With r2SCAN+rVV10, we obtain for a trigonal SnBi4S7(0001) slab in P-3m1, trigonal a γ_surf of 0.14 J m⁻².